DFT results

Within r2SCAN+rVV10, CaZn4Te5 (I-4m2) is found to have a net magnetization of 0.0 μB/atom.
Within DFT-r2SCAN, Fe13Pt3 (Pm-3m) is found to have a crystal density of 10.74 g/cm^3, an energy above the convex hull of competing phases of 9 meV atom⁻¹, a cohesive energy per atom of 5.02 eV atom⁻¹ and a D(E_F) of 0.46 per eV per atom.
Within DFT-r2SCAN, sodium orthovanadate (Na₃VO₄) (I4̄2m) is found to have a calculated bandgap of 4.3 eV.
Ta₇InO₁₉ (P6̄c2) was studied in r2SCAN+rVV10, where its maximum acousto-optic figure of merit M_2 for longitudinal waves equals 3.56 10⁻¹⁵ s³/kg, its highest value of the Brillouin figure n⁷p²/(ρv) equals 301 10⁻⁹ m² s/kg, its mean refractive index change per unit pressure equals -1.38 10⁻³ per GPa and its highest photoelastic stress coefficient equals 23.48 per TPa.